Computed values

Compound & System & Theory & Remark & BDE at 0 K [eV] \\
\hline
gas-phase reaction SeH[N(SiMe3)2] → SeH + N(SiMe3)2 & hmds: bis(trimethylsilyl)amido & r2SCAN-D4//ωB97X-D3(BJ) & not checked against measurements & 2.34 \\
gas-phase dissociation RuCpH(CO) → RuCp(CO) + H & - & CCSD(T)//ωB97X-D3(BJ) & not checked against measurements; some of this molecule's thresholds have a large triples correction & 3.06 \\